Calculated properties

r2SCAN+rVV10 predicts that the ligand transfer F* + Hacac → acac* + HF, which hands acac to a top In atom (originally bonded to 3 O and 3 F) on In2O3(111) (bixbyite, Ia-3, fluorinated surface, 3.4 F/nm²) (simulation cell with a 1.78 nm² cross-section parallel to the surface) (remark: the ligand ends on another atom) has a O-In distance in the product between the atoms that were meant to bond of 3.85 Å.